{"formula": "Gd2 O10 Ra1 Si3", "sg": "P2₁/m, No. 11", "xc": "r²SCAN", "cell volume per atom [Å^3/atom]": 14.1}
{"formula": "ErCuPb", "sg": "P63mc", "xc": "r²SCAN", "11 component of the elastic stiffness tensor in Voigt notation [GPa]": 154, "12 component of the elastic stiffness tensor in Voigt notation [GPa]": 63.5, "13 component of the elastic stiffness tensor in Voigt notation [GPa]": 41.2, "33 component of the elastic stiffness tensor in Voigt notation [GPa]": 127, "44 component of the elastic stiffness tensor in Voigt notation [GPa]": 62.2}
{"formula": "Li5 O5 Sb1", "sg": "C2/m, No. 12", "xc": "r²SCAN", "number of electrons in occupied 5s states per Sb atom": 0.7, "antimony 5s band centre (filled states only, valence band top at zero) [eV]": -7.50, "number of electrons in occupied 5p states per Sb atom": 1.1, "antimony 5p band centre (filled states only, valence band top at zero) [eV]": -4.23, "number of electrons in occupied 2p states per O atom": 5.3, "oxygen 2p band centre (filled states only, valence band top at zero) [eV]": -1.83}
{"formula": "Nb1 Ni3 Pt4", "sg": "I4/mmm, No. 139", "xc": "r²SCAN", "net spin moment [Bohr magnetons per atom]": 0.00}
{"formula": "RbCuTe", "sg": "P-6m2", "xc": "r2SCAN+rVV10", "average partial charge on rubidium by Bader partitioning [e]": 0.76, "average partial charge on copper by Bader partitioning [e]": 0.06, "average partial charge on tellurium by Bader partitioning [e]": -0.82}
{"formula": "ordered Hf₀.₂₅Zr₀.₇₅", "sg": "Pmm2, No. 25", "xc": "r²SCAN", "intensity reflection coefficient at 450 nm [%]": 60, "intensity reflection coefficient at 550 nm [%]": 64, "intensity reflection coefficient at 633 nm [%]": 61, "intensity reflection coefficient at 650 nm [%]": 61}
{"formula": "Cl5 Na1 Np1", "sg": "C2/c, No. 15", "xc": "r2SCAN+U", "enthalpy of formation [eV atom⁻¹]": -2.05}
{"formula": "chalcopyrite BeSnN₂", "xc": "r²SCAN", "cell volume per atom [Å^3/atom]": 11.0}
{"formula": "Ba1 Ca2 O12 Y6", "sg": "P6̄, No. 174", "xc": "r²SCAN", "me* (DOS) [m_0]": 1.3, "effective density of states at the conduction band edge at 300 K [cm⁻³]": 3.9e+19, "energy separation to the next conduction band [eV]": 1.02, "hole effective mass mh* [m_0]": 6.0, "m*_DOS,h [m_0]": 10, "VB effective density of states at 300 K [cm⁻³]": 8.5e+20}
{"formula": "K2EuWO4(PO4)", "sg": "Ibca", "xc": "r²SCAN", "number of electrons in occupied 3p states per K atom": 6.0, "potassium 3p band centre (filled states only, valence band top at zero) [eV]": -11.42, "number of electrons in occupied 5d states per Eu atom": 1.1, "europium 5d band centre (filled states only, valence band top at zero) [eV]": -3.33, "number of electrons in occupied 4f states per Eu atom": 6.2, "europium 4f band centre (filled states only, valence band top at zero) [eV]": -0.81}
{"formula": "Ca2 Pt1 Rh3 Si4", "sg": "P4̄m2, No. 115", "xc": "r²SCAN", "absorption cross section per unit volume of a small sphere in water from 400 to 700 nm [μm²/μm³]": 26, "absorption cross section per unit volume of a small sphere in water from 700 to 1350 nm [μm²/μm³]": 4.7}
{"formula": "C₂₀H₁₂Cl₂N₂", "sg": "P1̄, No. 2", "xc": "r2SCAN+rVV10", "electron band mass [m_0]": 19.00}